DFT results

| compound | case | functional | remark | O K-edge XANES onset shift (same atom, with defect minus without) [eV] | O K-edge NEXAFS centroid shift referenced to the same atom without the defect [eV] |
|---|---|---|---|---|---|
| Ga-Zn-O in the amorphous phase (Ga:Zn at. ratio 2:1) | O atom (neighbours Zn at 1.88 Å (which has 4 O), Zn at 1.91 Å (4 O), Zn at 1.95 Å (5 O); 2.32 Å from the defect) at an O vacancy (charge 0; the missing O was bonded to 2 Ga and 2 Zn; nearest metals Ga at 1.4 Å, Ga at 1.6 Å, Zn at 2.1 Å, Zn at 2.6 Å and Ga at 3.4 Å) | r²SCAN with half a core hole | such values missed their lab check; a learned potential made the glass | -0.95 | -0.32 |
| non-crystalline In–Ga–Zn oxide with [In]:[Ga]:[Zn] = 2:1:2 | O atom (neighbours Ga at 1.93 Å (which has 3 O), In at 2.06 Å (5 O), In at 2.08 Å (4 O); 2.99 Å from the defect) at an O vacancy (charge 0; the missing O was bonded to 1 In, 1 Ga and 1 Zn; nearest metals Ga at 1.7 Å, Zn at 1.8 Å, Zn at 2.6 Å, In at 2.9 Å and Ga at 3.7 Å) | LAK with a full core hole on r²SCAN geometries | such values missed their lab check; a learned potential made the glass | -0.91 | 0.02 |
| Ga-Zn-O in the amorphous phase (Ga:Zn at. ratio 1:2) | O atom (of a hydroxyl; neighbours Ga at 1.85 Å (which has 4 O), Zn at 2.00 Å (4 O), Zn at 2.32 Å (5 O); H at 1.002 Å; 1.0 Å from the defect) at interstitial H (charge +1; as a hydroxyl; nearest metals Zn at 2.2 Å, Ga at 2.5 Å, Zn at 2.5 Å, Zn at 2.9 Å and Ga at 3.0 Å) | r²SCAN with a full core hole | such values missed their lab check; a learned potential made the glass | 1.74 | 0.90 |
| In-Zn-O in the amorphous phase (In:Zn at. ratio 5:1) | O atom (neighbours Zn at 2.11 Å (which has 5 O), Zn at 2.16 Å (4 O), In at 2.17 Å (5 O), In at 2.18 Å (3 O); 2.62 Å from the defect) at an O vacancy (charge 0; the missing O was bonded to 2 In and 1 Zn; nearest metals In at 1.2 Å, In at 2.1 Å, Zn at 2.2 Å, Zn at 3.1 Å and In at 3.4 Å) | LAK with a full core hole on r²SCAN geometries | such values missed their lab check; a learned potential made the glass | -0.22 | 0.07 |